Computed values

formula, space group, case, functional, remark, result
Cs2BaI4, C2/m, "(010) surface, 5.1 Å film", HSE, -, calculated VBM–CBM gap 5.0 eV
monoclinic TaOI2, C2/m, "2D form, layer number N = 1", HSE06+D3, -, calculated VBM–CBM gap 1.8 eV
orthorhombic TiW2AgAl5 (010) surface, Fmm2, film thickness 6.7 Å, MACE-MPA-0 (machine-learned potential), -, E_surf 2.0 J/m²
orthorhombic Ta2Si, Pnma, "neutral Si on the Ta site (9-fold site), cell size N_atoms = 24", revTPSS, -, electronic density of states near the Fermi level (within about 0.4 eV) 0.372 states/eV per atom
monoclinic In2Ga2ZnCuO8, Pm, -, SCAN, doubtful: it includes the strain energy of another functional's geometry, "energy of mixing ΔE_mix (reference states: InGaZnO4 and InGaCuO4, both in space group R3m) 4.598 meV/atom"
Ru2IrSi3, P4/mmm, "(101) surface, 5.6 Å film", r²SCAN, doubtful, electronic density of states near the Fermi level (within about 0.2 eV) 0.404 states/eV per atom
monoclinic Ba5Mg (110) surface, C2/m, film thickness 8.3 Å, GGA-PBEsol, -, electronic density of states near the Fermi level (within about 0.2 eV) 1.776 states/eV per atom
hexagonal CrRh5 (10-10) surface, P-62m, film thickness 8.0 Å, HSE, -, calculated VBM–CBM gap 0.0 eV
kawazulite (Bi2Te2Se), -, "Cd substituting for Bi, 1 out of 14", optB88-vdW, doubtful: it includes the strain energy of another functional's geometry, ΔE_sub 0.5 eV
cubic Ta2NbRu (110) surface, Fm-3m, film thickness 6.8 Å, HSE, -, work function 4.6 eV
monoclinic RbCl2F (010) surface, Cm, film thickness 11.5 Å, HSE, -, ionization potential 7.2 eV
monoclinic SnMoSe3Te, Pm, "2D form, 2 layers thick", HSE, doubtful, work function 5.6 eV
stannite Ag2CdSnSe4, -, "Te substituting for Se, 1 out of 20", B1WC, -, calculated largest Eg near the Fermi energy 0.728 eV; calculated HOMO-LUMO gap 0.728 eV
Mg14MnGa, P-6m2, "neutral N interstitial, 48-atom cell", HSE, doubtful, total magnetic moment per cell 12.88 μB
tetragonal Nb8Mn, I4/mmm, "neutral N interstitial defect, cell size N_atoms = 27", HSE, doubtful, electronic density of states near the Fermi level (within about 0.4 eV) 0.779 states/eV per atom
V2WB6, P6/mmm, "(10-10) surface, 9.0 Å film", TM, -, work function 5.3 eV
ScMnRh6, Pmmm, "neutral Sc-on-Mn antisite, 32-atom cell", HSE, -, total magnetic moment per cell 4.352 μB; maximum atom-resolved spin moment 4.252 μB
cubic RuCu3Al8, Pm-3m, "Li substituting for Cu, 1 out of 6", rev-vdW-DF2, doubtful: it includes the strain energy of another functional's geometry, ΔE_sub 1.2 eV
rhombohedral Ba3Ca3As4P2, R32, -, MACE-MPA-0 (machine-learned potential), -, polycrystalline transverse sound velocity 2.277 km s⁻¹; θD^el 240.9 K
orthorhombic BaPbSn2O6, Pmm2, "La substituting for Ba, 1 out of 4", r²SCAN, -, ΔE_sub -0.8 eV
monoclinic Pt2Ni8Ga (001) surface, C2/m, film thickness 10.9 Å, HSE, -, total magnetic moment per atom 0.7 Bohr magnetons per atom
tetragonal Hf2NiAg3 (110) surface, P4mm, film thickness 7.2 Å, AM05, -, total magnetic moment per atom 0.0 Bohr magnetons per atom
orthorhombic Hg3Zn3S4Se2, Pmm2, "neutral S on the Se site (next to 4 Hg), 24-atom supercell, elemental reference states", r²SCAN+D3(BJ)-ATM+SOC, doubtful: it includes the strain energy of another functional's geometry, E_f -0.1 eV
Fe2Rh6B, Fm-3m, -, HSE, -, calculated VBM–CBM gap 0.0 eV